| Formula | Symmetry | Theory | Stiffness coefficient c$_{15}$ [GPa] |
|---|---|---|---|
| NaSr3Gd(PO4)3F | P-3 | DFT-r2SCAN | 6.3 |